Simulation summary

Within r²SCAN, La2C2F (C2/c) is found to have an interband imaginary permittivity ε″ at 0.5 eV of 20, an interband imaginary permittivity ε″ at 0.75 eV of 12, an interband imaginary permittivity ε″ at 1 eV of 12, an interband imaginary permittivity ε″ at 1.25 eV of 12, an interband imaginary permittivity ε″ at 1.5 eV of 9.9 and an interband imaginary permittivity ε″ at 2 eV of 9.0.
Within r²SCAN, Ti2Pd2Pt5 (C2/m) is found to have an interband imaginary permittivity ε″ at 3 eV of 25 and an interband imaginary permittivity ε″ at 5 eV of 6.9.